According to r2SCAN on HSE06 geometries, a niobium interstitial defect (Nb_i) in Si (charge 0, spin 1/2, about C3v symmetry, nucleus: Si with 4 Si at 2.36 Å, 5.93 Å from the atom with the most spin, mean of 3 alike) (remark: sensitive to the k-mesh) has a Voronoi spin population of the atom of 0.007 electrons.